In2AlGa3N6 (Cm) | PBE | mass density 5.894 g cm⁻³ | nearest-neighbor distance averaged over all atoms 1.981 Å | unit cell dimension a 12.20 Å | b lattice parameter 3.311 Å | cell length c 7.946 Å | conventional unit-cell parameter β 105.1 degrees
TiSiC2 (P3m1), (11-20) surface, 6.5 Å film | LDA | electron affinity 3.75 eV
WCrPN (P3m1, #156) | PBEsol (remark: doubtful: it includes the strain energy of another functional's geometry) | alloy formation enthalpy from the P3m1 parent compounds WCrN2 and WCrP2 143.0 meV per atom
hexagonal CrSi2(0001) surface, d_slab = 8.5 Å | PBEsol (remark: doubtful: it includes the strain energy of another functional's geometry) | surface energy per unit area 2.29 J/m²
CdSnTe3 (R3m, #160) | WC | D(E) averaged from about 0.4 eV below to about 0.4 eV above E_F 0.577 states/eV per atom
NiCoO2 (R-3m), (11-20) surface, 5.6 Å film | PET-OMat-S (machine-learned potential) | surface energy per unit area 0.91 J/m²
IrPtSi2 (P21/m, #11), Ga on the Si site (6-fold site), dopant: Ga, 6.25% | PBE | D(E) averaged from about 0.4 eV below to about 0.4 eV above E_F 0.176 states/eV per atom
TaNb3AsP3 (Cm) | PBEsol | V/N 15.9 Å^3/atom
SnO2, (001) film, about 8 Å thick, with Ge for the outermost Sn | PBE | nearest-neighbor distance averaged over all atoms 1.915 Å | distance between the outermost atomic planes 6.554 Å | nearest-neighbour separation between a substitutional atom and the host film 1.807 Å
spinel CdAl2O4 (Fd-3m) | AM05 | V/N 10.7 Å^3/atom
Fe4Ni (C2/m, #12) | LDA | net spin moment 2.19 Bohr magnetons per atom [measured: Fe0.8Ni0.2 (alloy): saturation moment per atom 2.22 μB]
HfTiGe2O8 (P-1, #2) | PBEsol | V/N 10.4 Å^3/atom